Calculated properties

| Compound | Symmetry | System | Method | Electronic density of states near the Fermi level (within about 0.4 eV) [states/eV per atom] |
|---|---|---|---|---|
| Ca4Ni | R-3m | Zn_{Ni} defect, 1 in every 7 substituted | HSE12s | 0.666 |